The (010) surface plane of honeycomb layered Na3SbCo2O6 (13.6 Å film) was studied in hybrid DFT (HSE06), where its ionization potential equals 4.87 eV.
Within DFT (r2SCAN), the (11-20) surface plane of In4GaAs3Sb2 [R3m] (4.4 Å film) is found to have an ionization potential of 5.24 eV.
Within BLYP, the (100) surface plane of AlSb [P42/mnm] (7.5 Å film) is found to have an ionization potential of 4.36 eV. Experiment gives AlSb (phase not stated) an ionisation energy of 5.22 eV (photothreshold).
The (110) surface plane of CdZnS2 [Pmn21] (3.4 Å film) was studied in N12-SX, where its ionization potential equals 6.37 eV.
An atomically thin sheet of TiSnPtS6 [R3] (2 layers) was studied in HSEsol (remark: doubtful: the cells may differ in a second way, such as a distortion that only some of them made, so their differences needn't come from the stated change), where its ionization potential equals 7.10 eV.
A sheet of Sb6Se4Te5 [C2/m] (1 layer) was studied in r²SCAN+D3(BJ), where its ionization potential equals 5.05 eV.
Within TM, an atomically thin sheet of ZrTiSnS6 is found to have an ionization potential of 6.56 eV.
Within DFT (LDA), the (100) surface of AgSbS2 [P2/c] (9.8 Å film) is found to have an ionization potential of 5.42 eV.